Calculated properties

We ran LAK ΔSCF on r²SCAN geometries on an O atom (bonded to 2 Si at 1.59 to 1.62 Å with an angle of 161°; 5.0 Å into the amorphous SiO2 from the electrode's outer plane) in a stack of amorphous SiO2 capacitor with Ru(0001) electrodes and 1.1 excess O atoms per nm² (remark: atoms' shifts narrowly missed their lab check; one small model of the interface; the shift's zero is unsure by a few tenths of an eV) and found that its O 1s BE shift (reference: mean peak position in amorphous SiO2, 3–5.5 Å from the metal) is 0.66 eV.

We ran PBE0-D3(BJ)//ωB97X-D3(BJ) on SnCl2(NH2) → SnCl2 + NH2 (gas phase) (remark: not checked against measurements) and found that its BDE at 0 K is 1.28 eV.

When the reaction SiH4(g) → SiH3* + H* (dissociative adsorption) at facing atoms of two dimer rows (bare Si and bare Si) on 2×1 reconstruction of the clean Si(001) surface (A = 2.36 nm² per surface cell) is calculated with RPBE//r²SCAN+rVV10 (remark: not checked against measurements; a state with two lone dangling bonds may have a lower, spin-polarized form), the E_rxn (product vs. separated reactants) is -1.29 eV.

We ran DFT-r2SCAN on one F atom replacing one O atom in amorphous In-Ga oxide (In:Ga atomic ratio 1:5) (net charge +1, threefold-coordinated fluoride, F–Ga distances 1.89, 2.04, 2.17 Å) (remark: a learned potential made the glass) and found that its highest defect-mode frequency in the harmonic, fixed-host approximation is 503 cm⁻¹ and its QTAIM charge of that F atom is -0.79 e.

When a Zn atom (bonded to 4 O; 3.85 Å from the defect) at an O vacancy holding two H (charge 0; as two H on metals; the missing O was bonded to 2 In, 1 Ga and 1 Zn; nearest metals In at 2.1 Å, Zn at 2.2 Å, Ga at 2.3 Å, In at 2.6 Å and Zn at 3.0 Å) in InGaZnO4 with an amorphous structure is calculated with LAK on r²SCAN geometries (remark: such values missed their lab check; a learned potential made the glass; the sign means little, as η is near 1), the ⁶⁷Zn NQCC (C_Q) is -22.3 MHz.

We ran r²SCAN+rVV10//rev-vdW-DF2 on tetragonal Nb4O5 (P4_2/nmc) (remark: not checked against measurements; open d shells are described poorly without a U) and found that its enthalpy of formation at 298 K from solid Nb and O2 gas at 1 bar (harmonic approximation) is -2.455 eV/atom.

We ran ωB97M-V//ωB97X-D3(BJ) on gaseous NiMe2 (name: dimethylnickel) (remark: not checked against measurements; the double hybrid and the other functionals disagree; a ground state's spin is unsure) and found that its EA (vertical) is 1.14 eV.

When the band of the antisymmetric Ge-H stretch of GeH2 bonded to two Ge (2 modes per cell) at the reacting site before the step H* + H* → H2(g) (with both atoms from the first of two neighbouring top atoms that aren't dimerised (GeH-H and GeH-H); each site atom also has an outer H) on H:Ge(001)-2×1 (in-plane cell area of 2.6 nm²) is calculated with DFT-PBEsol (remark: not checked against measurements; rough, from few k-points), the total in-plane IR intensity per cell (both components added) is 460 km/mol.

When Ir on the Si site (IrSi) in beta-trisilicon tetranitride (charge +1, atom: N with 2 Si at 1.74 to 1.76 Å and 1 Ir at 1.84 Å, 1.8 Å from the defect) is calculated with PBEsol ΔSCF on r²SCAN geometries (remark: such values missed their lab check), the N 1s core-level shift relative to the same site in the perfect crystal is 1.25 eV and the N 1s core-level binding energy shift relative to the average over N sites in the perfect crystal is 0.96 eV.

We ran DFT-r2SCAN on hexagonal tantalum(III) nitride (TaN) (P-6m2) (WC-type crystal, 1D strain normal to (0001), transverse cell dimensions held constant) and found that its dilatation at 1.2% applied strain in tension is 1.2 %, its dilatation at 3% applied strain in tension is 3.0 %, its dilatation at 6% applied strain in tension is 6.0 %, its dilatation at 9% applied strain in tension is 9.0 % and its dilatation at 12% applied strain in tension is 12.0 %.

When SiH3OC(CH3)(CHC(CH3)(O))* → SiH2OC(CH3)(CHC(CH3)(O))* + H* on the Si-terminated PtSi(011) surface (b < a < c) is calculated with rev-vdW-DF2 (remark: this method missed its lab check), the apparent activation barrier, referenced to the gas-phase reactant is -2.10 eV.

When Ga-substituted wurtzite Al0.75Sc0.25N (16.7% cation-site substitution) ((0001) film, biaxial strain ε = +3%, one quasi-random cation arrangement in an Al28Sc12Ga8N48 cell) is calculated with DFT-r2SCAN (remark: the same calculation in r2SCAN+rVV10 missed its lab check), the electromechanical coupling factor kt² is 24.4 %.

When the Ru-decorated Σ13(431)/[-111] STGB in bcc-Mo (solute coverage 0.99 atoms/nm²) is calculated with DFT-PBEsol (remark: the same calculation in r2SCAN missed its lab check), the minimum segregation energy over all sites, relative to the most stable bulk Mo site (negative if bound) is -0.83 eV.

We ran PBEsol + Boltzmann transport with electron-phonon scattering on L12 MgAg3 (Pm-3m) (remark: the same calculation in r2SCAN missed its lab check on Hall coefficients for a constant mean free path) and found that its ordinary low-field Hall coefficient R_H at 295 K (negative for electrons) is -0.406 ×10⁻¹⁰ m³/C and its lattice-scattering-limited Hall mobility at 295 K is 14 cm2/V·s.

When an In atom (bonded to 5 O; 3.55 Å from the defect) at interstitial H (charge -1; as H on metal; nearest metals Zn at 1.7 Å, In at 2.0 Å, Ga at 2.9 Å, Zn at 2.9 Å and Zn at 3.2 Å) in amorphous 3:1:2 indium-gallium-zinc oxide is calculated with HSE06 on r²SCAN geometries (remark: such values missed their lab check, which had only other elements; a learned potential made the glass; usually not the lowest form at this charge), the C_Q (e²qQ/h) of ¹¹⁵In is -244 MHz.

We ran CCSD(T) with measured sublimation enthalpies and rev-vdW-DF2's formation energy of the solid on the reaction 2 Ni(CH2CHCH2)Cp(g) + SiH2Cl2(g) → Ni2Si(s) + 2 CpH(g) + 2 CH2CCH2(g) + 2 HCl(g) and found that its reaction enthalpy ΔH at T = 298 K is 2.25 eV.

We ran ωB97X-D3(BJ) on gaseous Hf(OSiH3)(MeCp)2(CH3) and found that its electric dipole moment is 2.35 D.

We ran RPBE on rescaled r²SCAN geometries on a pair of substitutional manganese (replacing copper) and interstitial hydrogen atoms in cubic copper (Cu) (Fm-3m) (108-site supercell, pair separation 1.80 Å, 3 common host neighbors, H coordinated by 3 Cu) (remark: not checked against measurements) and found that its pair binding energy (positive when binding is favorable) is -0.101 eV.

We ran PBE0-D3(BJ)//ωB97X-D3(BJ) on O⁻ formation from gaseous BiOF by electron-induced ion-pair dissociation, leaving BiF⁺ (remark: not checked against measurements) and found that its thermochemical onset at 0 K is 10.49 eV.

We ran HSE06 on r²SCAN geometries on an O atom (bonded to 2 In and 2 Zn; 3.47 Å from the defect) at interstitial H (charge -1; as H on metal; nearest metals Zn at 1.7 Å, Zn at 1.8 Å, In at 2.6 Å, In at 2.9 Å and Ga at 3.0 Å) in amorphous 5:1:6 indium-gallium-zinc oxide (remark: such values missed their lab check; a learned potential made the glass; usually not the lowest form at this charge) and found that its ¹⁷O quadrupole coupling C_Q (eQV_zz/h) is -1.40 MHz.

When the reaction Ru(chd)* → Ru(cyclo[CH2CHCHCHCHCH])* + H* on Ru(10-15) (chd: 1,3-cyclohexadiene) is calculated with RPBE//rev-vdW-DF2, the E_a from the adsorbed reactant is 0.30 eV.

When the dissociative attachment process e + Si(GeH3)Cl3 → Cl⁻ + Si(GeH3)Cl2 in the gas phase is calculated with r²SCAN-D4//ωB97X-D3(BJ) (remark: not checked against measurements), the thermochemical onset at 0 K is 0.91 eV.

When the reaction cyclo[CH(SiH2)CHCHCHCH]* → cyclo[CH(SiH)CHCHCHCH]* + H* on Ni/Si-terminated NiSi(010) (axes b < a < c) is calculated with harmonic transition-state theory on r²SCAN+rVV10//rev-vdW-DF2 (remark: the same calculation in rev-vdW-DF2 missed its lab check on barriers), the log₁₀ of the forward rate constant k_f (s⁻¹) at 200 °C is 11.0, the log₁₀ of the forward rate constant k_f (s⁻¹) at 300 °C is 11.4, the log₁₀ of the forward rate constant k_f (s⁻¹) at 400 °C is 11.7 and the log10 of the backward rate constant in site⁻¹ s⁻¹ at 300 °C and unit coverages is 8.0.

When orthorhombic PtSn4 (Ccce) (DFT-r2SCAN optimised structure, c_0 < a_0 < b_0) is calculated with DFT-r2SCAN, the Sharvin conductance per unit area through the (001) plane is 0.301 ×10¹⁵ S/m², the Sharvin conductance per unit area through the (100) plane is 0.280 ×10¹⁵ S/m², the Sharvin conductance per unit area through the (010) plane is 0.283 ×10¹⁵ S/m², the Sharvin conductance per unit area through the (110) plane is 0.287 ×10¹⁵ S/m², the Sharvin conductance per unit area through the (101) plane is 0.295 ×10¹⁵ S/m² and the Sharvin conductance per unit area through the (011) plane is 0.314 ×10¹⁵ S/m².